DFT results

DFT (r2SCAN) predicts that Y3Au5(10-10) in P-62m (18.9 Å thick) has an E_surf of 1.29 J m-2.